Computed values

| Compound | Symmetry | Case | Theory | Remark | Result |
|---|---|---|---|---|---|
| cubic molybdenum | #229 | one-dimensional strain normal to (100), laterally clamped | RPBE | not checked against measurements; in r2SCAN an instability sets in before the peak | theoretical strength σ_th without Poisson contraction (uniaxial strain, first Cauchy stress peak) 41.4 GPa; engineering strain corresponding to the ideal tensile strength 24 % |
| MoSi2 | I4/mmm | C11b structure, in uniaxial strain normal to (001), lateral lattice held | r²SCAN | not checked against measurements; in r2SCAN an instability sets in before the peak | theoretical strength σ_th without Poisson contraction (uniaxial strain, first Cauchy stress peak) 37.9 GPa; engineering strain corresponding to the ideal tensile strength 18 %; ratio of theoretical strength to longitudinal modulus 0.070 |
| cubic wolfram | #229 | one-dimensional strain normal to (111), laterally clamped | RPBE | not checked against measurements | theoretical strength σ_th without Poisson contraction (uniaxial strain, first Cauchy stress peak) 48.2 GPa; engineering strain corresponding to the ideal tensile strength 30 % |
| Ir | Fm-3m | in uniaxial strain normal to (100), lateral lattice held | RPBE | not checked against measurements; in r2SCAN an instability sets in before the peak | theoretical strength σ_th without Poisson contraction (uniaxial strain, first Cauchy stress peak) 51.5 GPa; engineering strain corresponding to the ideal tensile strength 21 % |
| Ga2O3 | C2/m | β-gallia-type structure, axes b < c < a, β = 104°, in uniaxial strain normal to (001), lateral lattice held | r²SCAN | not checked against measurements; in r2SCAN an instability sets in before the peak | theoretical strength σ_th without Poisson contraction (uniaxial strain, first Cauchy stress peak) 29.7 GPa; engineering strain corresponding to the ideal tensile strength 11.2 %; ratio of theoretical strength to longitudinal modulus 0.083 |